phonons alone in r2SCAN, at 300 K run on Sc₃SnB (scandium tin boride) in No. 221 finished: mean free path of electrons at 300 K in r2SCAN = 12.6 nm
phonons alone in r2SCAN, at 300 K run on Cs-Ni-In compound CsNi₂In₉ in No. 191 finished: mean free path of electrons at 300 K in r2SCAN = 10.9 nm
phonons alone in r2SCAN, at 300 K run on K2AcNb3O9 in P4/mmm finished: mean free path of electrons at 300 K in r2SCAN = 7.1 nm
phonons alone in r2SCAN, at 300 K run on L12 Al₃Zr finished: mean free path of electrons at 300 K in r2SCAN = 10.3 nm
phonons alone in r2SCAN, at 300 K run on Pt₂InSb (platinum indium antimonide) in No. 187 finished: mean free path of electrons at 300 K in r2SCAN = 11.8 nm
phonons alone in r2SCAN, at 300 K run on LaCo2B2N in I4/mmm finished: mean free path of electrons at 300 K in r2SCAN = 14.6 nm
phonons alone in r2SCAN, at 300 K run on cubic Laves phase Al₂Ca finished: mean free path of electrons at 300 K in r2SCAN = 12.0 nm
phonons alone in r2SCAN, at 300 K run on LuZn2Al in Fm-3m finished: mean free path of electrons at 300 K in r2SCAN = 12.1 nm